First-principles data

* VOF2 [Cc]: r2SCAN+U largest spin magnetic moment in an atom-centered sphere 0.74 μB, energy change from the most favourable altermagnetic order to the most favourable competing order -0.2 meV per magnetic atom
* Y₂MnZnC [P4/mmm]: r2SCAN meta-GGA largest spin magnetic moment in an atom-centered sphere 2.94 μB